DFT results

TiPtAg (P4/nmm, #129) was studied in r2SCAN+SOC, where its average volume per atom equals 16 Å³ per atom.
Within r2SCAN+rVV10, MgYAu2Cd2 (P-3m1, #164) (under biaxial strain of +1.5% in the (0001) plane, other dimensions fixed) is found to have a DOS near EF (about ±0.2 eV) of 0.452 states/eV per atom, a strain-induced change in total energy of 6.999 meV/atom and a mean in-plane stress (negative in compression) of 3.435 GPa.
HfFeIrIn (F-43m, #216) (-1.2% biaxial strain parallel to (110)) was studied in PET-MAD-S 1.6 (machine-learned potential), where its average volume per atom equals 16 Å³ per atom.
Rb2Zn2OSe2 (C2/m) (+2% uniaxial strain along [100]) was studied in r2SCAN+D3(BJ), where its low-frequency dielectric constant equals 9.
Pb3SeTe2 (Immm, #71) was studied in HSE06, where its length of lattice vector a equals 4.519 angstrom, its unit-cell parameter b equals 6.421 angstrom, its c equals 13.59 angstrom, its ρ_calc equals 8.053 g/cm3, its average nearest-neighbor distance equals 3.157 angstrom and its shortest Se nearest-neighbour distance equals 3.100 angstrom.
Within r²SCAN, MoZn3Ga3 (R-3m, #166) is found to have a DOS near EF (about ±0.2 eV) of 0.398 states/eV per atom.
Within PET-MAD-S 1.6 (machine-learned potential), Li2Al2Se3Te (C2, #5) is found to have a shear modulus (VRH average) of 16.54 GPa, a Young's modulus E in the Hill approximation of 42.81 GPa, a VRH Poisson's ratio of 0.294, a longitudinal sound velocity vl (polycrystalline) of 3.962 km s⁻¹, a vt (polycrystal) of 2.139 km s⁻¹ and a Debye temperature from elastic wave velocities of 243.7 K.
Within PET-OMat-S (machine-learned potential), ScMoFe4 (F-43m, #216) is found to have a compression modulus of 112 GPa.
NaAgTe (P6_3/mmc, #194) was studied in r2SCANh, where its calculated direct band gap equals 1.238 eV.
Li4CaP2 (R-3m, #166) was studied in PBEsol, where its calculated direct band gap equals 2.013 eV.
Ba2SrCa (Pmmm) was studied in TM, where its calculated VBM–CBM gap equals 0.0 eV.
Within mBEEF, Ba2MgAu (Amm2, #38) is found to have a ΔHf of -0.4 eV atom⁻¹.
Within r²SCAN, ZrAgGa2 (P4/mmm, #123) (+3% biaxial strain parallel to (001)) is found to have a DOS near EF (about ±0.2 eV) of 0.339 states/eV per atom, a mean carrier speed at the Fermi energy of 6.865 10⁵ m/s and a mean in-plane stress (negative in compression) of 4.468 GPa.
Within PET-MAD-S 1.6 (machine-learned potential), LaPdPb2Si (I4mm, #107) is found to have an elastic stiffness constant C44 of 17.24 GPa, a VRH Poisson's ratio of 0.398, a longitudinal sound velocity vl (polycrystalline) of 3.232 km s⁻¹, a vt (polycrystal) of 1.331 km s⁻¹ and a Debye temperature from elastic wave velocities of 154.2 K.
vacancy-ordered double perovskite caesium hafnium iodide was studied in HISS, where its calculated direct band gap equals 3.542 eV.
Li2CaMgBr4Cl2 (P1, #1) (uniaxial [010] strain of +2%) was studied in M11, where its calculated direct band gap equals 10.59 eV.